Calculated properties

r2SCAN+rVV10 predicts that a (100)-cut slab of alpha-PbO2-type GeO2 (Pbcn) with 6 cationic layers and vacuum on both sides (3 adsorbed H2O per face per 25 Å² surface unit cell, indices based on a 4.3 × 5.3 × 4.8 Å unit cell) (remark: not checked against measurements; some molecules are loosely bound and turn easily; sensitive to the arrangement of H) has a mean Bader charge of H2O bound to no cations (at the face with the lower vacuum level) of 0.02 e.